| Formula | Space group | Case | Method | Remark | Result |
|---|---|---|---|---|---|
| cobalt monosilicide | P2_13 | unsupported (100) film with a thickness of 1.1 nm, made, 20 atomic layers, both faces Co/Si-terminated and cut 0.87 Å above the next Co/Si layer, with 5.2 H atoms/nm² adsorbed in an ordered layer on the top face, 300 K, current along the more conductive in-plane <100> axis, by projection on atomic spheres | r²SCAN | magnetic here, unlike the bulk, perhaps spuriously; functionals differ widely on its moments | relative contribution of atomic layer 6 from the top (silicon) to the ballistic conductance 0.3 %; relative contribution of atomic layer 7 from the top (silicon) to the ballistic conductance 0.5 %; relative contribution of atomic layer 8 from the top (cobalt) to the ballistic conductance 7.8 %; relative contribution of atomic layer 9 from the top (cobalt) to the ballistic conductance 9.4 %; relative contribution of atomic layer 10 from the top (silicon) to the ballistic conductance 0.5 %; relative contribution of atomic layer 11 from the top (silicon) to the ballistic conductance 0.5 % |
| ruthenium | P6_3/mmc | freestanding [2-1-10]-oriented nanowire, 0.94 nm in diameter,, 14 atoms per repeat, 300 K, current along the wire, by projection on atomic spheres | r²SCAN | magnetic here, unlike the bulk, perhaps spuriously; functionals differ widely on its moments; its moments gain little, and may vanish with more k-points | fraction of the ballistic conductance carried by undercoordinated atoms 79.0 % |